Formula	Symmetry	System	Theory	Calculated smallest direct gap [eV]
Si2TiO6	I4/mmm	-	GW (G0W0@PBE)	1.474
ordered Hf0.5Zr0.5O2	Pc	uniaxial [001] strain of +1%, laterally clamped	DFT (PBE)	4.153